Calculated properties

SnHf4Pt3S16 (space group R-3m, no. 166) / r²SCAN+rVV10 / total magnetic moment per atom 0.00 Bohr magnetons per atom
UCoCs2O6 (space group Immm, no. 71) / r²SCAN+U / total magnetic moment per atom 0.00 Bohr magnetons per atom
Ta2ZrMg5N8 (space group P1, no. 1) / DFT-r2SCAN / total magnetic moment per atom 0.00 Bohr magnetons per atom
Cs3AsTe3 (space group C2/c) / r²SCAN+rVV10 / total magnetic moment per atom 0.00 Bohr magnetons per atom
GaTlGeSiO6 (space group I4_1/a, no. 88) / DFT-r2SCAN / total magnetic moment per atom 0.00 Bohr magnetons per atom
cubic double perovskite TaAlSr2O6 / DFT-r2SCAN / total magnetic moment per atom 0.00 Bohr magnetons per atom
TaZr3O3NS4 (space group P2_1, no. 4) / r²SCANh / total magnetic moment per atom 0.00 Bohr magnetons per atom
Pr2BC2 (space group I4/mmm) / DFT-r2SCAN (remark: 4f moments left out) / total magnetic moment per atom 0.00 Bohr magnetons per atom
Pb3Cu2O4 (space group P4/mnc) / r²SCAN+U / total magnetic moment per atom 0.00 Bohr magnetons per atom
B1 MgS / DFT-r2SCAN / total magnetic moment per atom 0.00 Bohr magnetons per atom
Fe2Se3S (space group P2_1, no. 4) / r²SCAN+rVV10 / total magnetic moment per atom 0.00 Bohr magnetons per atom
tetragonal CdCu2GeSe4 / DFT-r2SCAN / total magnetic moment per atom 0.00 Bohr magnetons per atom
TbIrGe (space group Pnma) / DFT-r2SCAN (remark: 4f moments left out) / total magnetic moment per atom 0.00 Bohr magnetons per atom
Sn3InAs (space group P-42m, no. 111) / r²SCAN+rVV10 / total magnetic moment per atom 0.00 Bohr magnetons per atom
CH2O2F2 (space group C2/c, no. 15) / DFT-r2SCAN / total magnetic moment per atom 0.00 Bohr magnetons per atom
Au3Sc3Sb4 (space group I-43d, no. 220) / r²SCAN+rVV10 / total magnetic moment per atom 0.00 Bohr magnetons per atom
AlCdSiAs3 (space group I-42d, no. 122) / HSEsol / total magnetic moment per atom 0.00 Bohr magnetons per atom
Tc3N (space group P6_3/mmc, no. 194) / DFT-r2SCAN / total magnetic moment per atom 0.00 Bohr magnetons per atom
BeCdS2 (space group I-42d, no. 122) / DFT-HSE06 / total magnetic moment per atom 0.00 Bohr magnetons per atom
Li2ZnI4 (space group Fd-3m) / r²SCAN+rVV10 / total magnetic moment per atom 0.00 Bohr magnetons per atom
Li5Te4F (space group I-4, no. 82) / r²SCAN+rVV10 / total magnetic moment per atom 0.00 Bohr magnetons per atom
NiBaO2 (space group P6/mmm, no. 191) / r²SCAN+U / total magnetic moment per atom 0.00 Bohr magnetons per atom
β-TeO3 / DFT-HSE06 / total magnetic moment per atom 0.00 Bohr magnetons per atom
AlCuGe2As4 (space group I-4, no. 82) / DFT-r2SCAN / total magnetic moment per atom 0.00 Bohr magnetons per atom
VLiO3 (space group R3c, no. 161) / r²SCAN+rVV10 / total magnetic moment per atom 0.00 Bohr magnetons per atom
ScCaB4 (space group P6/mmm, no. 191) / DFT-r2SCAN / total magnetic moment per atom 0.00 Bohr magnetons per atom
W18TiO38 (space group C2/m, no. 12) / r²SCAN+U / total magnetic moment per atom 0.00 Bohr magnetons per atom
GeNb2O6 (space group Cc, no. 9) / r²SCANh / total magnetic moment per atom 0.00 Bohr magnetons per atom
Ti9Sc8ZnN18 (space group C2/m, no. 12) / DFT-r2SCAN / total magnetic moment per atom 0.00 Bohr magnetons per atom
Ba6Hf5TiO18 (space group C2/m) / DFT-r2SCAN / total magnetic moment per atom 0.00 Bohr magnetons per atom
Ni3Ag4O8 (space group C2/m, no. 12) / r²SCAN+U+rVV10 / total magnetic moment per atom 0.00 Bohr magnetons per atom
Sr2RuC18H18Br2Cl4 (space group P-1, no. 2) / r²SCAN+rVV10 / total magnetic moment per atom 0.00 Bohr magnetons per atom